Compound	System	Theory	Remark	Excess activation energy of vacancy-mediated hopping over Ta's own (hop barrier difference less vacancy binding) [eV]
Sb_Ta in a-Ta4N5	site average	RPBE on r2SCAN geometries	not checked against measurements; a learned potential made the glass; some hops differ from the host atom's; other atoms move most in some hops; some hops don't start from their lowest state; sites were chosen for an easy hop of the host's atom	-0.43
Pd_Ta in a-Ta50C25N25	site average	r2SCAN	not checked against measurements; a learned potential made the glass; some hops end in hardly any well; some hops differ from the host atom's; only 2 sites gave a value; sites were chosen for an easy hop of the host's atom	-1.03